Computed values

r2SCAN+rVV10 predicts that the NiBr₂(0001)/SbI₃(0001) interface has a work per unit area to separate the interface into two free surfaces of 0.191 J m⁻², a shortest nearest-neighbor distance across the interface of 3.77 angstrom and an interfacial dipole of -0.0470 eV.
r2SCAN predicts that cubic Sc₆In₂N [Fm-3m] (remark: the crystal is unstable) has an energy released on reaction with solid magnesium of 0.11 eV per Mg atom.
r2SCAN gives the interface between a-BeHfO₃ and GaN (remark: a learned potential made the glass) a density of the insulating layer of 7.04 g/cm³ and a high-frequency dielectric constant of the insulator of 3.65.
r2SCAN+rVV10 predicts that the VN(100)/TiAlN₂(001) [rock salt (100)] interface has a work per unit area to separate the interface into two free surfaces of 3.84 J m⁻², a shortest nearest-neighbor distance across the interface of 2.02 angstrom and a work function difference (VN minus TiAlN₂) of 2.13 eV.
r2SCAN+rVV10 gives Pnma YF3(010) on Fm-3m BaF2(110) a work per unit area to separate the interface into two free surfaces of 0.510 J m⁻², a shortest nearest-neighbor distance across the interface of 2.25 angstrom and an interfacial dipole of 2.73 eV.
r2SCAN+rVV10 predicts that bilayer SrPSe3 has a normal interface stiffness (K_nn) of 35.5 GPa/nm, a tangential interface stiffness (K_t) of 7.90 GPa/nm and a vertical distance between the layers' facing surface atoms of 3.25 angstrom.
r2SCAN+rVV10 gives the ZnGeN₂(010)/SbI₃(10-11) interface a work per unit area to separate the interface into two free surfaces of 0.431 J m⁻², a shortest nearest-neighbor distance across the interface of 2.16 angstrom and an interfacial dipole of 0.336 eV.
r2SCAN+rVV10 predicts that the Gd₂BiO₂(001)/NaCl(100) interface, coincidence cell 2 has a shortest nearest-neighbor distance across the interface of 3.55 angstrom and an interfacial dipole of 0.139 eV.
r2SCAN gives ScAl7O12 [R-3] an incompressibility of 245 GPa.
dielectric-dependent PBE0 predicts that the interface between a-Al₀.₅Si₀.₅O₁.₀₇N₀.₄₆ and GaN (remark: a learned potential made the glass) has a theoretical gate dielectric bandgap of 6.42 eV.
r2SCAN+rVV10 predicts that the Ag₃Sn(001)/hexagonal BN(0001) interface has a shortest nearest-neighbor distance across the interface of 3.38 angstrom and an interfacial dipole of 0.633 eV.
r2SCAN+rVV10 with HSE06 band edges gives AlInP₂(100) [zincblende (110)] contacted by MoB(001) (remark: this method failed a lab check: a barrier's change between two metals on one substrate) an electron barrier height of 0.838 eV and a hole barrier height of 1.35 eV.
r2SCAN gives a Cd/CdS(000-1) stack a specific interfacial energy of 0.304 J m⁻².
r2SCAN+rVV10 predicts that the RuO₂(101)/TiSb₂(101) interface, coincidence cell 2 has a work per unit area to separate the interface into two free surfaces of 2.39 J m⁻², a shortest nearest-neighbor distance across the interface of 1.76 angstrom and a work function difference (RuO₂ minus TiSb₂) of 1.12 eV.
r2SCAN+rVV10 predicts that the CoGe₂(110)/cubic CuI(110) interface (remark: this method failed a lab check: work of separation) has a work per unit area to separate the interface into two free surfaces of 1.21 J m⁻².
r2SCAN+rVV10 with HSE06 band edges predicts that the interface between Ni(001) and Sr-terminated SrHfO₃(101) has an electron barrier height of 2.58 eV.